Computed values

[DFT (PBEsol)] NiCo2TiO6 in R3, #146: ΔHf = -1.59 eV per atom
[r2SCAN+rVV10] PdS2Br6 in P-1, #2, under 4 GPa: distance from sulfur to the furthest atom in its first coordination sphere = 2.291 Å, relative change in volume ΔV/V0 = -14.36 %
[HSE03] HoPo in I4/mmm, #139, +1% (001) biaxial strain (remark: doubtful: the cells may be in different spin or electronic states, so their differences needn't come from the stated change): near-Fermi-level density of states (DOS, window half-width ≈ 0.4 eV) = 1.044 states/eV per atom, largest local magnetic moment (spin contribution) = 3.101 μ_B
[TM] Y3Ru2In in P4/mmm: ΔHf = -0.38 eV per atom
[r2SCAN+D3(BJ)] tetragonal BiOBr in P4/nmm, #129, -1.5% (001) biaxial strain: average electron effective mass = 0.37 mₑ
[PET-MAD-S 1.6+D3(BJ) (machine-learned potential)] AgScF4 in P4/mmm, #123: ΔHf = -3.21 eV per atom
[DFT-LDA] Pt5Li4 in I4/mmm, #139: near-Fermi-level density of states (DOS, window half-width ≈ 0.2 eV) = 0.591 states/eV per atom
[HSE06+D3] Bi2Sb2STe5 in P2/m, +1.5% biaxial strain in the (001) plane: theoretical band gap = 0.37 eV
[PBEsol+DMFT] CsTiS2 in R3m, #160: largest paramagnetic-state d-shell local moment at long times = 0.567 μ_B, max. instantaneous d moment = 1.542 μ_B, m*/m_band = 1.649
[HISS] PtNi7 in P-6m2, #187: near-Fermi-level density of states (DOS, window half-width ≈ 0.2 eV) = 0.205 states/eV per atom, spin polarisation of the electronic states near the Fermi level = -4.78 %, largest local magnetic moment (spin contribution) = 0.974 μ_B
[rMS-RPBEl] Ca4As2HBr in R-3m, #166: hole conductivity effective mass (directional harmonic mean) = 0.767 mₑ
[HSE06+D3(BJ)] C2N4O4S3 in C2/c, #15, under 4.5 GPa: theoretical smallest valence-to-conduction band gap at the same k-point = 2.417 eV, hole conductivity effective mass (directional harmonic mean) = 1.747 mₑ
[r2SCAN meta-GGA] Sn4GeSi3 in Cm, #8, +1.6% (001) biaxial strain: a-axis lattice constant = 14.37 Å, lattice parameter b = 4.327 Å, unit-cell edge length c = 7.337 Å, crystallographic density Dx = 4.676 g/cc, mean nearest-neighbor separation = 2.517 Å, distance from silicon to the closest atom in its first coordination shell = 2.378 Å
[HSE06+D3(BJ)] C7H10O5 in P1, #1, under 3 GPa: theoretical band gap = 6.43 eV
[DFT (PBEsol)] KH2PO3Te in Cm, #8: wavenumber of the lowest-lying optical phonon at the Brillouin zone centre (negative if imaginary) = 69.30 cm-1, mean clamped-ion dielectric constant = 3.345, mean long-wavelength refractive index = 1.829
[DFT (PBEsol)] InWN3 in Pmc21, +2% biaxial strain in the (001) plane: lattice strain Δd/d0 of the (001) planes = -2.066 %
[r2SCAN meta-GGA] KPdF3 in Pm-3m, #221: ΔHf = -2.07 eV per atom
[HSE06 hybrid DFT] MnCu5P in P4/mmm: magnetic moment = 0.69 μ_B/atom
[r2SCAN meta-GGA] Fr3Na2AgSbP in R3m, #160: theoretical smallest valence-to-conduction band gap at the same k-point = 1.362 eV
[DFT (PBEsol)] Ni3Pd3AgBi in Amm2, spins ferromagnetic: volume = 14.4 Å^3/atom
[EV93] GeSb4S7 in P-3m1, #164, +1.5% (0001) biaxial strain: average electron effective mass = 0.28 mₑ
[r2SCAN meta-GGA] Mg2Pd2TeSeO12 in C2: average electron effective mass = 1.90 mₑ
[DFT (PBEsol)] Hf3Mn4Al in R-3m, #166: transverse acoustic velocity vT in polycrystalline form = 2.540 km s⁻¹, θD from the mean sound velocity = 345.7 K
[DFT (PBEsol)] MgCu2-type ScAl2 (remark: without LO-TO splitting): highest phonon wavenumber at q = 0 (without LO–TO splitting) = 474 cm-1